Calculated properties

The etch reaction ZrO2(s) + 4 CH3COOH(g) → Zr(CH3COO)4(g) + 2 H2O(g) of bulk ZrO2 (P21/c) was studied in RPBE//r2SCAN+rVV10 (remark: only r2SCAN+rVV10 has a lab check's verdict), where its overall reaction energy, normalized per atom removed equals -0.02 eV.